DFT results

compound	space group	method	result
SrIrSiN	P4/nmm	DFT (r2SCAN)	optical absorption per unit volume of a small spherical particle in water between 400 and 700 nm 18 μm²/μm³; optical absorption per unit volume of a small spherical particle in water between 700 and 1350 nm 7.3 μm²/μm³
orthorhombic MgCrVO4	Imma, #74	r2SCAN+U shifted to the HSE06 gap	long-wavelength refractive index 2.02; ion-clamped dielectric constant 4.09; index of refraction n for 589 nm light 2.10; Δn (long-wavelength limit) 0.124; optical birefringence at 589 nm 0.213; ν_d 13